DFT results

| Formula | Symmetry | System | Method | Remark | Substitution energy [eV] |
|---|---|---|---|---|---|
| orthorhombic ordered Ba0.5Ca1.5ZnN2 | Amm2, no. 38 | C at the N position (site 2 of 4), substituted fraction x = 1/12 | LDA | doubtful: it includes the strain energy of another functional's geometry | 3.49 |
| rhombohedral HfSSe | R3m, no. 160 | P at the Se position (site 2 of 2), substituted fraction x = 1/8 | PBEsol | doubtful: it includes the strain energy of another functional's geometry | 2.18 |
| LiMg3Ag4 | Im-3m | Mn substituting for Li, 1 in 4 | r2SCAN | doubtful: it includes the strain energy of another functional's geometry | 0.47 |
| cubic Mo3Ti | Pm-3n, no. 223 | Ta at the Mo position, substituted fraction x = 1/24 | PBEsol | - | -0.06 |
| hexagonal InTiZrN | P-6m2, no. 187 | Pb at the In position (next to 6 In and 6 Ti), substituted fraction x = 1/8 | PBE | - | 0.57 |
| HfTe2 | Fd-3m | Ti substituting for Hf, 1 in 16 | PBE | doubtful: it includes the strain energy of another functional's geometry | 0.49 |
| ZnAl2 | Immm | Ge substituting for Al, 1 in 18 | PET-MAD-S 1.6 (machine-learned potential) | - | 0.40 |
| MnAl6 | Cmcm | Ru substituting for Mn, 1 in 4 | PBEsol | - | -1.07 |